Calculated properties

PBEsol run on TiAl3-type VPt3 finished: density of states within about 0.2 eV of the Fermi energy = 0.925 states/eV per atom, Fermi-surface average of v_F = 3.089 10⁵ m/s, spin polarization near the Fermi level = 27.73 %, maximum site-projected spin moment = 0.512 μ_B [expt.: VPt3 (phase not stated): ordered moment = 1 μB (for V, 1.7 K, atomically ordered)]